DFT results

At the r2SCAN level, the V_{Zr}^0 defect in A15 Zr3Sn (Zr-rich) shows a defect formation energy of 1.67 eV.

According to r2SCAN+rVV10, the V_{H}^0 defect in C2H10Ce2F10N2 (C2/c) (site 8f at 0.06 0.02 0.64, H-rich) has a defect formation energy of 0.56 eV.

According to r2SCAN, the V_{N}^0 defect in AcNpN3 (R-3c) (N-rich) has a defect formation energy of 2.09 eV.

At the r2SCAN level, the V_{W}^0 defect in ditungsten boride (W2B) (I4/mcm) (W-rich) shows a defect formation energy of 2.45 eV.

According to r2SCAN, a neutral O vacancy in LaInOSe2 (Aem2) (O-rich) has a defect formation energy of 4.88 eV.

According to r2SCAN+U, the V_{F}^0 defect in BaFeF4 (Cmc2_1) (site 4a at 0 0.32 0.76, F-rich) has a defect formation energy of 5.99 eV.

At the r2SCAN+U level, the V_{Mn}^0 defect in Mn2(PO4)Cl (Pna2_1) (site 4a at 0.12 0.1 0, Mn-rich) shows a defect formation energy of 5.70 eV.

At the r2SCAN level, the V_{C}^0 defect in monoclinic silver(I) carbonate (C-rich) shows a defect formation energy of 6.45 eV.

At the r2SCAN level, the V_{Ca}^0 defect in Ca2Co12P7 (P-6) (site 1a at 0 0 0, Ca-rich) shows a defect formation energy of 2.90 eV.

At the r2SCAN level, a neutral C vacancy in Sc4C3 (I-43d) (C-rich) shows a defect formation energy of 2.40 eV.

According to r2SCAN, the V_{Ni}^0 defect in spinel NiRh2S4 (Ni-rich) has a defect formation energy of 1.66 eV.

At the r2SCAN level, the V_{Y}^0 defect in pyrochlore yttrium ruthenate (Y-rich) shows a defect formation energy of 9.20 eV.